a-SiO2, 1.4 free OH per square nanometre, ligand transfer O* + NbCl5 → O-NbCl4* + Cl*, which hands Cl to a top Si atom (originally bonded to 4 O), 1.45 nm² cell by transition-state theory on r²SCAN+rVV10 (remark: not checked against measurements; a higher saddle may lie on the way; a lower path may exist; one patch of a glass that a learned potential made; the site is in a strained three-membered ring; the surface is metastable, as it has a lower form) -> base-10 logarithm of the forward rate per unoccupied site in s⁻¹, from the gas at 1 Torr, 150 °C 0.3, base-10 logarithm of the forward rate per unoccupied site in s⁻¹, from the gas at 1 Torr, 250 °C 0.3, base-10 logarithm of the forward rate per unoccupied site in s⁻¹, from the gas at 1 Torr, 350 °C 0.3, log10 k (k in s⁻¹) at 150 °C, starting from the adsorbed state 2.0, log10 k (k in s⁻¹) at 250 °C, starting from the adsorbed state 4.0, log10 k (k in s⁻¹) at 350 °C, starting from the adsorbed state 5.3
otherwise H-covered Si(110), reaction PH3(g) → PH2* + H* (dissociative adsorption) at two bonded surface atoms (bare Ge and bare Ge), 1.25 nm² cell by transition-state theory on r²SCAN+rVV10 (remark: this method missed its lab check on barriers) -> log10 of the rate in s⁻¹ per unoccupied site for gas-phase reactant at 1 Torr crossing the barrier at 400 °C 2.9, log10 of the rate in s⁻¹ per unoccupied site for gas-phase reactant at 1 Torr crossing the barrier at 600 °C 2.8, log10 of the rate in s⁻¹ per unoccupied site for gas-phase reactant at 1 Torr crossing the barrier at 800 °C 2.7, log10 of the rate in s⁻¹ per unoccupied site for gas-phase reactant at 1 Torr crossing the barrier at 1000 °C 2.7, log10 k (s⁻¹) for barrier crossing from the adsorbed state, 400 °C 7.3, log10 k (s⁻¹) for barrier crossing from the adsorbed state, 600 °C 8.4
otherwise H-terminated Si(001)-(2×1), reaction SiH4(g) → SiH3* + H* (dissociative adsorption) at neighbouring atoms of two dimers in one row (bare Si and bare Si), 2.36 nm² cell by transition-state theory on rev-vdW-DF2//r²SCAN+rVV10 (remark: r2SCAN+rVV10 missed its lab check on barriers; the saddle may be that of another motion) -> log10 of the rate in s⁻¹ per unoccupied site for gas-phase reactant at 1 Torr crossing the barrier at 600 °C 4.8, log10 of the rate in s⁻¹ per unoccupied site for gas-phase reactant at 1 Torr crossing the barrier at 800 °C 4.6, log10 of the rate in s⁻¹ per unoccupied site for gas-phase reactant at 1 Torr crossing the barrier at 1000 °C 4.5
otherwise Cl-terminated Ge(001)-(2×1), reaction SiHCl3(g) → SiHCl2* + Cl* (dissociative adsorption) at the two atoms of one dimer (bare Ge and bare Ge), 2.56 nm² cell by transition-state theory on HSE06-D3(BJ)//r²SCAN+rVV10 with a ωB97M-V cluster correction (remark: r2SCAN+rVV10 missed its lab check on barriers) -> log10 of the rate in s⁻¹ per unoccupied site for gas-phase reactant at 1 Torr crossing the barrier at 300 °C -0.5, log10 of the rate in s⁻¹ per unoccupied site for gas-phase reactant at 1 Torr crossing the barrier at 400 °C -0.3, log10 of the rate in s⁻¹ per unoccupied site for gas-phase reactant at 1 Torr crossing the barrier at 500 °C -0.1, log10 k (s⁻¹) for barrier crossing from the adsorbed state, 300 °C 4.3, log10 k (s⁻¹) for barrier crossing from the adsorbed state, 400 °C 5.4, log10 k (s⁻¹) for barrier crossing from the adsorbed state, 500 °C 6.3
GaN(0001):H, reaction GaCl3(g) + H* → GaCl2* + HCl(g) (exchange with a surface group; the molecule's Cl atom bonds to the surface group's H atom, and the rest of the molecule stays on the surface) at a surface Ga atom, H on three top atoms in four, 1.05 nm² cell by transition-state theory on HSE06-D3(BJ)//r²SCAN+rVV10 (remark: not checked against measurements; a lower path may exist) -> log10 of the rate in s⁻¹ per unoccupied site for gas-phase reactant at 1 Torr crossing the barrier at 700 °C 2.5, log10 of the rate in s⁻¹ per unoccupied site for gas-phase reactant at 1 Torr crossing the barrier at 900 °C 2.5, log10 of the rate in s⁻¹ per unoccupied site for gas-phase reactant at 1 Torr crossing the barrier at 1100 °C 2.4, log10 k (s⁻¹) for barrier crossing from the adsorbed state, 700 °C 5.0, log10 k (s⁻¹) for barrier crossing from the adsorbed state, 900 °C 6.5, log10 k (s⁻¹) for barrier crossing from the adsorbed state, 1100 °C 7.5
a-InGaZnO4 at a surface coverage of 6.9 OH/nm², reaction OH* + N2H4 → NHNH2* + H2O (surface group's replacement), 1.16 nm² cell by transition-state theory on HSE06-D3(BJ)//r²SCAN+rVV10 (remark: not checked against measurements; a higher saddle may lie on the way; one patch of a glass that a learned potential made; the barrier may be largely the molecule's release from another site; the products lie above the transition state) -> log10 of the gas-surface reaction rate per available site (s⁻¹) at a reactant partial pressure of 1 Torr and 300 °C 1.8, log10 of the gas-surface reaction rate per available site (s⁻¹) at a reactant partial pressure of 1 Torr and 400 °C 1.6, log10 k for the surface reaction of the adsorbed reactant (k in s⁻¹, 100 °C) -0.9, log10 k for the surface reaction of the adsorbed reactant (k in s⁻¹, 200 °C) 2.0, log10 k for the surface reaction of the adsorbed reactant (k in s⁻¹, 300 °C) 3.9, log10 k for the surface reaction of the adsorbed reactant (k in s⁻¹, 400 °C) 5.2
AlN(0001), with NH2 on three in four of the top Al atoms and NH3 on the rest, etch step *Al + *NH2 + HF(g) → *Al-F + NH3(g) (HF turning NH2 into NH3), 1.00 nm² cell by transition-state theory on HSE06-D3(BJ)//r²SCAN+rVV10 (remark: not checked against measurements; a higher saddle may lie on the way; the polar slab has an unscreened field; the saddle covers only a later part of the step) -> log10 of the forward rate per vacant site (s⁻¹) from the gas at a reactant partial pressure of 1 Torr and 25 °C -13.5, log10 of the forward rate per vacant site (s⁻¹) from the gas at a reactant partial pressure of 1 Torr and 250 °C -7.0, log10 of the forward rate per vacant site (s⁻¹) from the gas at a reactant partial pressure of 1 Torr and 600 °C -3.6, log10(k/s⁻¹) for barrier crossing from the start of the reaction path at 25 °C -15.6, log10(k/s⁻¹) for barrier crossing from the start of the reaction path at 250 °C -3.5, log10(k/s⁻¹) for barrier crossing from the start of the reaction path at 600 °C 2.9
β-Si3N4 (0001) surface with NH2 and NH densities of 6.0 and 6.0 nm⁻², respectively, reaction N-MoCl4* + N2H4 → N-MoCl3(NHNH2)* + HCl (co-reactant's ligand exchange; following N-H* + MoCl5 → N-MoCl4* + HCl; the grafted Mo is bonded to one N of the surface; one surface proton has also moved), 1.50 nm² cell by transition-state theory on RPBE//r²SCAN+rVV10 (remark: r2SCAN+rVV10 missed its lab check on barriers; a lower path may exist; the products lie above the transition state; the saddle may be that of another motion) -> log10 of the rate in s⁻¹ per unoccupied site for gas-phase reactant at 1 Torr crossing the barrier at 100 °C -6.2, log10 of the rate in s⁻¹ per unoccupied site for gas-phase reactant at 1 Torr crossing the barrier at 200 °C -4.5, log10 of the rate in s⁻¹ per unoccupied site for gas-phase reactant at 1 Torr crossing the barrier at 300 °C -3.4, log10 of the rate in s⁻¹ per unoccupied site for gas-phase reactant at 1 Torr crossing the barrier at 400 °C -2.5, log10 k (s⁻¹) for barrier crossing from the adsorbed state, 100 °C 1.5, log10 k (s⁻¹) for barrier crossing from the adsorbed state, 200 °C 4.0